First-principles data

Crystal	Space group	System	Theory	Remark	Highest zone-center phonon frequency [cm-1]
Cl$_2$Pb	P2$_1$/m, #11	biaxially strained by +1% in the (100) plane	HSE06 hybrid DFT	without LO-TO splitting	187